Calculated properties

We ran DFT (r2SCAN) on the (103) surface of ZrCo2Si2 (I4/mmm) (no spin) and found that its work function is 4.5 eV.